Calculated properties

Within r²SCAN on HSE06 geometries, substitutional Cu (CuGe) in diamond-cubic germanium (space group Fd-3m) (at the measured lattice, charge 0, spin 1/2, about Cs symmetry, nucleus: Ge with 1 Cu at 2.30 Å and 3 Ge at 2.45 Å, 2.3 Å from the atom with the most spin) (remark: probably depends on the cell's size; sensitive to the k-mesh; rough, as it's sensitive to the k-mesh; the isotropic part lacks core polarization) is found to have an isotropic component of the germanium-73 hyperfine tensor of 3.31 MHz and a uniaxial part (A∥ − A_iso)/2 of the Ge-73 hyperfine tensor of 0.15 MHz.